Calculated properties

## free-standing ZrO₂ slab (parent phase: tetragonal P42/nmc, orientation: (001), cation layers: 6), orientation given for a 3.6 × 3.6 × 5.2 Å bulk cell, uncapped film at its equilibrium in-plane lattice constants, areas referred to the as-cut film
one-shot HSE06 on r²SCAN+rVV10 orbitals and geometries results
remark: not checked against measurements; the film left that phase as it relaxed, and what it became depends on the search
slab energy in excess of the bulk crystal divided by the total area of both surfaces: 0.663 J/m^2
energy with respect to the bulk monoclinic (P21/c) phase: 275.0 meV per cation